{"formula": "TaIrGe", "sg": "F-43m", "case": "(100) surface", "xc": "r²SCAN+rVV10", "remark": "may be polar", "γ_surf [J/m2]": 3.12}
{"formula": "RbTe2O6", "sg": "R-3m", "case": "temperature: 300", "xc": "Boltzmann equation in r²SCAN", "average κL (r2SCAN, 300 K) [W/(m K)]": 1.32, "300 K lattice thermal conductivity (LTC) in the lowest-κ direction from r2SCAN Boltzmann transport calculations [W/(m K)]": 1.26, "anisotropy factor κ_lat(max)/κ_lat(min) at T = 300 K from the BTE with the r2SCAN meta-GGA": 1.07, "mean phonon Γ/ω (r2SCAN, 300 K) [%]": 7.3, "fraction of the phonon thermal conductivity carried by interband tunneling at 300 K (r2SCAN BTE) [%]": 36.74}